Formula & Space group & System & Method & Remark & Effective mass of electrons [m_e] & measured \\
\hline
LaClAt2 & R3m, rhombohedral & - & r2SCAN+D3(BJ) & doubtful & 1.10 & - \\
Rb2Ag2SnSe4 & C222 & - & AK13 & - & 1.56 & - \\
ZnBr3 & C2, monoclinic & - & vdW-DF2 & doubtful: it relaxed to a cell whose proportions differ from the given one's by over 8% & 1.77 & - \\
BaCaCu4O6 & P21/m, monoclinic & - & r2SCAN+rVV10 & - & 1.09 & - \\
NaCu2VS4 & P-42m, tetragonal & uniaxial strain ∥ [110]: +2.4%, transverse dimensions constant & TM & - & 2.93 & - \\
LaYIn2O6 & P4/mmm, tetragonal & - & SCAN & - & 0.68 & - \\
YInAl2N4 & C2/m, monoclinic & - & r2SCAN & - & 0.52 & - \\
3R-MoS2 & R3m, rhombohedral & shear strain of +2.25% between the [11-20] and [0001] directions & r2SCAN+D3(BJ) & doubtful & 0.67 & MoS2 (P63/mmc): electron mass 0.85 m_e (approximate, electron-doped surface layer, density of order 1e13 cm-2, ARPES) \\
thiourea (CH4N2S) phase VI & - & P = 6 GPa & HISS & - & 1.44 & - \\
Ba5P2OSe & P4/mmm, tetragonal & - & r2SCAN & - & 0.34 & - \\
AlGa2N3 & Cmc21 & -4.5% uniaxial strain along [001], other dimensions held & GLLB-SC & - & 0.27 & - \\
Cd3Be2STe4 & Cm, monoclinic & shear strain of +1.5% between the [010] and [100] directions & r2SCAN & - & 0.17 & - \\
CdHgZn2S4 & I-42m, tetragonal & - & r2SCAN & - & 0.15 & - \\
C28H14S2 & P-1, triclinic & - & rVV10 & doubtful: the cell isn't fully relaxed & 5.97 & - \\
Sr2BiTaO6 & Amm2 & - & rSCAN & - & 0.90 & - \\
C20H13Br2As & P-1, triclinic & - & HSE06+D3 & - & 2.49 & - \\